Holes in the valence band of Bi2ITe (R-3m, rhombohedral) was studied in r2SCAN + SOC (remark: The undoped crystal's own electrons and holes change the coefficient by 10 μV/K or more up to 10²⁰ per cm³ at 300 K, up to 10²⁰ at 600 K and up to 10²¹ at 900 K, and the second set's often at heavier doping and lower temperature too. Those values, of which some even have their sign reversed, hang on the overlap, and on giving electrons and holes the same relaxation time. r2SCAN can close a real gap. HSE06 gives these bands no gap), where its highest power factor normalised by the relaxation time at 300 K equals 5.4 ×10¹⁰ W/(m K² s), its highest power factor normalised by the relaxation time at 600 K equals 4.2 ×10¹⁰ W/(m K² s) and its highest power factor normalised by the relaxation time at 900 K equals 5.2 ×10¹⁰ W/(m K² s).
Within r2SCAN+rVV10, PtF4(010) (Fdd2) deposited on CaHCl(001) (P4/nmm) is found to have a work of separation (WoS) of 1.15 J m-2 and an interface dipole barrier of 3.36 eV.
Within r2SCAN meta-GGA, a Ba/GaP(001) stack is found to have an interface energy per unit area of -1.33 J m-2.
Within r2SCAN with HSE06 band edges, Cu replacing Mg in magnesium metaphosphate (C2/c, monoclinic) (Wyckoff 4c, x = 0.25, y = 0.25, z = 0, in the chemical potential limit that most favors the defect) is found to have a midgap formation energy of 0.14 eV.
Within HSE06 hybrid DFT, interstitial Cu in amorphous La2Si2O7 (mean over sites) (remark: this method missed its lab check; a learned potential made the glass) is found to have a vertical CTL (-1 → 0) vs. VBM of 2.28 eV and a vertical trap depth below the conduction band edge for q = -1 → 0 of 3.56 eV.
Within r2SCAN+rVV10, CuHgInTe3 (Cm, monoclinic) is found to have a Hg quadrupolar coupling magnitude of 76.8 MHz and a max. NQR freq. (Hg) of 40.9 MHz.
Within r2SCAN + SOC, CrTe4V2 (C2/m, monoclinic) is found to have a μ_orb of Cr (spins ∥ [−0.24 0 1]) of 0.032 μB, a μ_orb of V (spins ∥ [−0.24 0 1]) of -0.013 μB and an orbital moment μ_L of Cr for b-axis magnetisation of 0.023 μB.
calcium nickel nitride (P4/mmm, tetragonal) was studied in r2SCAN meta-GGA, where its K/G equals 1.79, its longitudinal elastic wave velocity (v_l) equals 6.72 km/s, its transverse speed of sound equals 3.80 km/s, its Debye-averaged speed of sound equals 4.23 km/s, its Debye temperature θ_D equals 512 K and its minimum lattice thermal conductivity equals 1.3 W/(m K).